Formula & Symmetry & Case & Theory & Result \\
\hline
orthorhombic Ag$_{2}$IF & No. 64 & - & r2SCAN+rVV10 & volume 21 Å³/atom \\
monoclinic FeSbO$_{4}$ & No. 13 & - & DFT-HSE06 & net moment 0.0 μB/atom \\
La2NiN & Cmcm & (010) surface & RPBE & adsorption energy of C by RPBE 2.42 eV \\
tetragonal Ni$_{4}$Zn$_{3}$Ga & No. 139 & - & DFT-PBEsol & volume 12 Å³/atom \\